Simulation summary

Within r2SCAN+rVV10 with HSE06 band edges, a cubic PbSe (110)/rhombohedral CuAlO₂ (011̄2) junction (remark: this method missed its lab check) is found to have a conduction band offset of PbSe with respect to CuAlO₂ of -2.11 eV.

Within r2SCAN+rVV10 with HSE06 band edges, a cubic CsPbF₃ (110)/cubic InSb (110) junction (remark: this method missed its lab check) is found to have a conduction band offset of CsPbF₃ with respect to InSb of 0.58 eV.

Within r2SCAN+rVV10 with HSE06 band edges, an orthorhombic CaTiO₃ (100)/rhombohedral BiAlO₃ (112̄0) junction (remark: this method missed its lab check) is found to have a conduction band offset of CaTiO₃ with respect to BiAlO₃ of -0.17 eV.

Within r2SCAN+rVV10 with HSE06 band edges, a cubic PbS (100)/hexagonal MoSe₂ (0001) junction (remark: this method missed its lab check) is found to have a conduction band offset of PbS with respect to MoSe₂ of -0.17 eV.

an orthorhombic PbCl₂ (101)/tetragonal AgInSe₂ (110) junction was studied in r2SCAN+rVV10 with HSE06 band edges (remark: this method missed its lab check), where its conduction band offset of PbCl₂ with respect to AgInSe₂ equals 0.87 eV.

a monoclinic Bi₂Se₃O₁₀ (100)/cubic HoN (100) junction was studied in r2SCAN+rVV10 with HSE06 band edges (remark: 4f levels left out; this method missed its lab check), where its conduction band offset of Bi₂Se₃O₁₀ with respect to HoN equals 0.84 eV.

a tetragonal HfO₂ (001)/cubic CsPbF₃ (100) junction was studied in r2SCAN+rVV10 with HSE06 band edges (remark: this method missed its lab check), where its conduction band offset of HfO₂ with respect to CsPbF₃ equals 2.52 eV.

Within r2SCAN+rVV10 with HSE06 band edges, Pnma PbCl2(001) on Pnma MoO3(100) (remark: this method missed its lab check) is found to have a conduction band offset of PbCl₂ with respect to MoO₃ of 3.17 eV.

Within r2SCAN+rVV10 with HSE06 band edges, a monoclinic Ga₂O₃ (100)/cubic PbS (100) junction (remark: this method missed its lab check) is found to have a conduction band offset of Ga₂O₃ with respect to PbS of 0.84 eV.

Within r2SCAN+rVV10 with HSE06 band edges, a cubic Dy₂O₃ (110)/cubic PbSe (110) junction (remark: 4f levels left out; this method missed its lab check) is found to have a conduction band offset of Dy₂O₃ with respect to PbSe of 2.98 eV.

Within r2SCAN+rVV10 with HSE06 band edges, a tetragonal Bi₂O₂Se (103)/cubic CsPbBr₃ (110) junction (remark: this method missed its lab check) is found to have a conduction band offset of Bi₂O₂Se with respect to CsPbBr₃ of -0.68 eV.

a rhombohedral GeSb₂Te₄ (0001)/orthorhombic BaSiO₃ (001) junction was studied in r2SCAN+rVV10 with HSE06 band edges (remark: this method missed its lab check), where its conduction band offset of GeSb₂Te₄ with respect to BaSiO₃ equals -4.07 eV.

a trigonal Er₂O₂Se (011̄1)/tetragonal BiOF (001) junction was studied in r2SCAN+rVV10 with HSE06 band edges (remark: 4f levels left out; this method missed its lab check), where its conduction band offset of Er₂O₂Se with respect to BiOF equals 1.82 eV.